Simulation summary

Calculations on NaAg₃I₄ (space group P-43m, #215) with PBE+D3(BJ) yield a computed band gap of 1.82 eV.